Computed values

| compound | space group | theory | remark | maximum zone-center phonon frequency (no LO-TO splitting) [cm-1] |
|---|---|---|---|---|
| Mo1 Pt1 | No. 123 | PBEsol | without LO-TO splitting | 189 |
| ordered In0.25Ga0.25Al0.5N | No. 160 | r²SCAN | without LO-TO splitting | 791 |
| Cu2 Mg3 Pb1 | No. 123 | LDA | without LO-TO splitting | 287 |
| Fe2 Nb9 Ru1 | No. 12 | PBEsol | without LO-TO splitting | 272 |